Compound  System  Functional  Remark  Result
aqueous cleavage of the Ge-Ge bond of GeH3-GeH3 (a cluster model of germanium) by water (helped by NH3)  1 M etchant, +3 explicit H2O, direct reaction, no adduct formed  r²SCAN-D4/SMD//B3LYP-D4  this method missed its lab check; ωB97M-V's barriers for Ge and SiGe are far above those from measured etch rates  ΔG‡(25 °C, largest rise from reactants or any earlier minimum) 119.8 kJ mol⁻¹; log10 of the per-bond transition state theory rate in s⁻¹ at 25 °C in 1 M etchant -8.2
reaction Co(CF3)(CO)4⁺(g) → Co(CO)4(g) + CF3⁺(g)  -  ωB97M-V//ωB97X-D3(BJ)  not checked against measurements; the double hybrid and the other functionals disagree  D(0 K) 3.20 eV